Crystal, Space group, Case, Method, Result
PdCo2Fe3, "P4/mmm, No. 123", lattice parameters set to Fe3Co2Ni values, optB88-vdW, DOS near EF (about ±0.2 eV) 1.046 states/eV per atom; spin polarization near the Fermi level -73.27 %; maximum local spin moment 2.682 Bohr magnetons
Hf4CN3, "Cmmm, No. 65", -, PBE, DOS near EF (about ±0.2 eV) 0.244 states/eV per atom